Computed values

crystal	symmetry	case	theory	remark	result
stannite Cu2ZnSiTe4	I-42m	Co substituting for Si, 1 in 4	r²SCAN	-	lattice constant a 5.959 Å; lattice constant c 11.91 Å; mean distance from the doped site to its 4 nearest neighbours 2.528 Å; change in volume per atom -0.580 %
rhombohedral W4Ti3	R-3m	(0001) facet, film 19.0 angstroms in thickness	LDA	doubtful: it includes the strain energy of another functional's geometry	surface energy 3.38 J/m²
CrB-type TiB	-	(100) facet, film 8.1 angstroms in thickness	r²SCAN	-	work function 3.87 eV
Co4CN	Fdd2	-	PET-OMat-S (machine-learned potential)	-	formation energy 0.04 eV per atom